Calculated properties

Crystal & Space group & Theory & Remark & Magnetization M [Bohr magnetons per atom] \\
\hline
orthorhombic Cd2 Hg1 Pt3 & Cmmm, #65 & r2SCAN & - & 0.00 \\
rhombohedral Er1 La3 O17 Sm2 Th5 & R3m, #160 & r2SCAN0 & 4f moments left out & 0.07 \\
orthorhombic Ag1 O5 Sm1 U1 & Pca2$_{1}$, #29 & r2SCAN & 4f moments left out & 0.00 \\
KV2Te2 & I4/mmm & r2SCAN+rVV10 & - & 0.00 \\
rhombohedral Hg4 Na1 Sb1 Te3 & R3, #146 & r2SCAN+rVV10 & - & 0.00 \\
trigonal Cu2 Hf1 Nb1 & P3m1, #156 & r2SCAN & - & 0.00 \\
orthorhombic Bi2 Ta1 Ti1 & Cmce, #64 & r2SCAN+rVV10 & - & 0.00 \\
trigonal Ba2 La1 Sn1 Te2 & P$\bar{3}$m1, #164 & r2SCAN & - & 0.00 \\
tetragonal Hf1 Ni2 O4 & P4/nmm, #129 & r2SCAN+U & - & 0.00 \\
orthorhombic As1 Ga2 Ni3 & Pnma, #62 & PBEsol & - & 0.00 \\
NbGe5 & Pmma & r2SCAN & - & 0.00 \\
Co4Pt4Ga & I4/mmm & r2SCAN & - & 0.97 \\
monoclinic Ge1 Mn1 N3 Zr1 & C2, #5 & r2SCAN & the magnetic order is undecided & 0.10 \\
monoclinic O7 Sb1 Ta2 & C2/c, #15 & r2SCAN+rVV10 & - & 0.00 \\
CoSb2S2O4F12 & P-1 & r2SCAN+U+rVV10 & the magnetic order is undecided & 0.14 \\
trigonal Fe2 Mg1 Ni3 Sb3 & P3m1, #156 & r2SCAN & - & 0.00 \\
Ag3Sn6As & Pm & r2SCAN & - & 0.00 \\
trigonal Au4 Cl1 P1 & P3, #143 & r2SCAN+rVV10 & - & 0.00 \\
Y2Te2S & C2/m & r2SCAN+rVV10 & - & 0.00 \\
CsCl-type ScAu & - & r2SCAN & - & 0.00 \\
eta-Mn$_{3}$N$_{2}$ & - & r2SCAN & - & 0.00 \\
monoclinic In1 Mg1 N3 Zr1 & P2$_{1}$, #4 & r2SCAN & - & 0.00 \\
orthorhombic Ga1 Se1 & Pbca, #61 & vdW-DF-cx & - & 0.00 \\
Si3PF & Cmc21 & r2SCAN+rVV10 & - & 0.00 \\